First-principles data

Compound, Symmetry, Theory, Occupation n_1s per H atom, Occupied H 1s band center relative to the valence band maximum [eV]
C6H7AuN4, P-1, r2SCAN+rVV10, 0.6, -6.21